* Mg3PdIn3Ge2 (P-62m): r2SCAN meta-GGA abs(CQ) for Pd 77.9 MHz, max. NQR freq. (Pd) 23.4 MHz, indium electric field gradient (Vzz) 4.72 ×10²¹ V/m², quadrupole asymmetry parameter for indium 0.91, abs(CQ) for In 88.1 MHz, max. NQR freq. (In) 13.6 MHz
* Mo₆W₃VNb₂ (Immm): r2SCAN meta-GGA plasma energy ħω_p 6.65 eV, square root of the mean-square Fermi velocity 8.04 ×10⁵ m/s, ρ0λ product 9.49 ×10⁻¹⁶ Ω m², minimum unscreened plasma frequency 6.46 eV, maximum plasma frequency 6.85 eV, electrical resistivity times electron mean free path (ρ·λ) for transport along the best axis 8.82 ×10⁻¹⁶ Ω m²
* ThCa₆Te₈ (Fm3̄m): r2SCAN+rVV10 shortest Th–Te bond length 3.15 Å, shortest Ca–Te bond length 3.17 Å
* Zr₄ScS₈ (R3̄m): r2SCAN meta-GGA plasma energy ħω_p 3.52 eV, square root of the mean-square Fermi velocity 5.56 ×10⁵ m/s, ρ0λ product 23.1 ×10⁻¹⁶ Ω m², minimum unscreened plasma frequency 2.50 eV, maximum plasma frequency 3.94 eV, electrical resistivity times electron mean free path (ρ·λ) for transport along the best axis 18.5 ×10⁻¹⁶ Ω m²